With r2SCAN+rVV10, we obtain for wurtzite GaN with Ca on 12.5% of the cation sites and Zr on 12.5% of the cation sites (stress-free, one quasi-random Ga36Ca6Zr6N48 cell) a cell volume per cation of 24.99 Å³, an axial ratio c/a of 1.583 and an internal parameter u averaged over the cell of 0.3848. With r2SCAN+rVV10, we obtain for lutetium-doped wurtzite Al0.67Sc0.33N (8.33% of cation sites) (fully relaxed, one Al28Sc16Lu4N48 SQS, lowest unconstrained polarization switching pathway found for 48 f.u.) a volume per cation site (TS) of 23.72 Å³, a c/a at the transition state of 1.422 and a calculated band gap (at the transition state) of 2.50 eV. Calculations on magnesium-doped wurtzite ZnO (66.7% of cation sites) ((0001) film, equibiaxial strain +1%, one SQS realization, cell contents Mg32Zn16O48) with r2SCAN+rVV10 yield a cell volume per cation of 23.58 Å³, an axial ratio c/a of 1.529, an internal parameter u averaged over the cell of 0.3948 and a mean in-plane stress (tensile positive) of 1.7 GPa. With r2SCAN+rVV10, we obtain for zinc blende Al0.83Sc0.17N with Gd on 16.7% of the cation sites (stress-free, one quasi-random Al32Sc8Gd8N48 cell) a cell volume per cation of 24.38 Å³. Calculations on polar orthorhombic (Pca21) HfO2 with Sr on 3.12% of the cation sites and compensating vacancies on 1.56% of the O sites ((111) film, in-plane biaxial strain +1%, a single quasi-random Hf31SrO63 configuration, best (lowest) unconstrained path found for reversing P in 32 f.u.) with r2SCAN+rVV10 yield a volume per cation site (TS) of 33.44 Å³ and a calculated band gap (at the transition state) of 4.86 eV. Calculations on boron-doped wurtzite Al0.75Sc0.25N (8.33% of cation sites) (fully relaxed, one Al32Sc12B4N48 SQS, lowest unconstrained polarization switching pathway found for 48 f.u.) with r2SCAN+rVV10 yield a volume per cation site (TS) of 21.91 Å³, a c/a at the transition state of 1.502 and a calculated band gap (at the transition state) of 2.91 eV. Calculations on antipolar orthorhombic (Pbca) HfO2 with Zr on 25% of the cation sites, with the dopants filling adjacent cation planes in turn, normal to the polar phase's a axis (relaxed lattice, Hf24Zr8O64 simulation cell) with r2SCAN+rVV10 yield a cell volume per cation of 33.06 Å³. With r2SCAN+rVV10, we obtain for oxygen-deficient tetragonal Hf0.5Zr0.5O2 (P42/nmc), 4.69% of O sites vacant with no charge compensation (zero external stress, random alloy modelled by one Hf16Zr16O61 SQS) a cell volume per cation of 33.05 Å³. Calculations on polar orthorhombic (Pca21) Hf0.5Zr0.5O2 with Zn on 6.25% of the cation sites and compensating vacancies on 3.12% of the O sites (fully relaxed, one Hf15Zr15Zn2O62 SQS, uniform shift-across (SA) switching path through Pbcm, O passing through the cation planes) with r2SCAN+rVV10 yield a volume per cation site (TS) of 32.84 Å³ and a calculated band gap (at the transition state) of 3.59 eV. With r2SCAN+rVV10, we obtain for polar orthorhombic (Pca21) ZrO2 with Sr on 3.12% of the cation sites and compensating vacancies on 1.56% of the O sites (Zr31SrO63 SQS (one configuration), (001) film strained biaxially by 0%, collective polarization reversal, anions crossing the cation planes, Pbcm-mediated) a volume per cation site (TS) of 33.40 Å³ and a calculated band gap (at the transition state) of 3.73 eV. With r2SCAN+rVV10, we obtain for monoclinic (P21/c) HfO2 with Sc on 6.25% of the cation sites and compensating vacancies on 1.56% of the O sites (clamped to the polar phase's (111) plane at +1% biaxial strain, in its own lowest orientation, one quasi-random Hf30Sc2O63 cell) a cell volume per cation of 32.73 Å³ and a mean in-plane stress (tensile positive) of -6.0 GPa. Calculations on tetragonal (P42/nmc) Hf0.5Zr0.5O2 with S on 3.12% of the anion sites (zero external stress, random alloy modelled by one Hf16Zr16O62S2 SQS) with r2SCAN+rVV10 (remark: the tetragonal cell is distorted, and is tetragonal only on average) yield a cell volume per cation of 34.36 Å³. Calculations on lanthanum-doped wurtzite AlN (8.33% of cation sites) with dopants only in alternate basal planes (no applied stress, Al44La4N48 supercell, polarity inversion in 48 f.u. via the lowest-energy unconstrained route found) with r2SCAN+rVV10 yield a volume per cation site (TS) of 22.74 Å³, a c/a at the transition state of 1.640 and a calculated band gap (at the transition state) of 3.26 eV. With r2SCAN+rVV10, we obtain for polar orthorhombic (Pca21) ZrO2 with Al on 6.25% of the cation sites and compensating vacancies on 1.56% of the O sites ((001) film, equibiaxial strain +1%, one SQS realization, cell contents Zr30Al2O63) a cell volume per cation of 34.08 Å³, a mean polar displacement of the anions from their fluorite sites of 0.213 Å and a mean in-plane stress (tensile positive) of 3.9 GPa. With r2SCAN+rVV10, we obtain for AlN with 16.7% cation-site In doping in the layered-hexagonal (h-BN-type) phase, layers held planar (in-plane lattice fixed to that of wurtzite (0001) at 0% biaxial strain, one Al40In8N48 special quasirandom structure) a cell volume per cation of 20.30 Å³, an axial ratio c/a of 1.469 and a mean in-plane stress (tensile positive) of -29.6 GPa. With r2SCAN+rVV10, we obtain for wurtzite-type GaN ((0001) film, biaxial in-plane strain of +3%) a cell volume per cation of 23.64 Å³, an axial ratio c/a of 1.559, an internal parameter u averaged over the cell of 0.3837 and a mean in-plane stress (tensile positive) of 12.1 GPa. Calculations on antipolar orthorhombic (Pbca) Hf0.5Zr0.5O2 with Ce on 6.25% of the cation sites (clamped to the polar phase's (001) plane at -2% biaxial strain, in its own lowest orientation, one quasi-random Hf15Zr15Ce2O64 cell) with r2SCAN+rVV10 yield a cell volume per cation of 33.76 Å³ and a mean in-plane stress (tensile positive) of 0.1 GPa. Calculations on wurtzite GaN with B on 8.33% of the cation sites ((0001) film at -3% biaxial strain, one quasi-random Ga44B4N48 cell, uniform polarization reversal through the layered hexagonal structure) with r2SCAN+rVV10 yield a volume per cation site (TS) of 23.73 Å³, a c/a at the transition state of 1.967 and a calculated band gap (at the transition state) of 2.18 eV. With r2SCAN+rVV10, we obtain for ZrO2 (Pca2₁) doped with Si at 6.25% of the cation sublattice (Zr30Si2O64 SQS supercell, one configuration, matched to the polar phase's (001) plane at +2% biaxial strain, own lowest-energy orientation) (remark: the best-oriented polar phase is strongly distorted) a cell volume per cation of 34.80 Å³ and a mean in-plane stress (tensile positive) of 5.2 GPa. With r2SCAN+rVV10, we obtain for tetragonal (P42/nmc) Hf0.5Zr0.5O2 with Sc on 6.25% of the cation sites and compensating vacancies on 1.56% of the O sites (clamped to the polar phase's (001) plane at -3% biaxial strain, in its own lowest orientation, one quasi-random Hf15Zr15Sc2O63 cell) a cell volume per cation of 32.36 Å³ and a mean in-plane stress (tensile positive) of -9.2 GPa. With r2SCAN+rVV10, we obtain for non-polar orthorhombic HfO2 (space group Pbcn) doped with 3.12 cat.% Mg and charge-balanced by oxygen vacancies on 1.56% of oxygen sites (zero external stress, random alloy modelled by one Hf31MgO63 SQS) a cell volume per cation of 36.36 Å³. Calculations on Hf0.5Zr0.5O2 in the polar orthorhombic Pca2_1 structure with Sc replacing 6.25% of the cations and O vacancies on 1.56% (compensating) and 1.56% (uncompensated) of the O sites (fully relaxed, one Hf15Zr15Sc2O62 SQS, uniform shift-across (SA) switching path through Pbcm, O passing through the cation planes) with r2SCAN+rVV10 yield a volume per cation site (TS) of 32.58 Å³ and a calculated band gap (at the transition state) of 1.13 eV. Calculations on Mg-Sn co-doped wurtzite AlN with 8.33% Mg and 8.33% Sn on the cation sites (zero external stress, random alloy modelled by one Al40Mg4Sn4N48 SQS) with r2SCAN+rVV10 yield a cell volume per cation of 21.77 Å³, an axial ratio c/a of 1.598 and an internal parameter u averaged over the cell of 0.3826. With r2SCAN+rVV10, we obtain for wurtzite-type Zn0.67Mg0.33O containing Zr at 4.17% of cation sites and charge-balancing cation vacancies at 4.17% of cation sites (zero external stress, random alloy modelled by one Zn28Mg16Zr2O48 SQS) a cell volume per cation of 23.42 Å³, an axial ratio c/a of 1.516 and an internal parameter u averaged over the cell of 0.4096.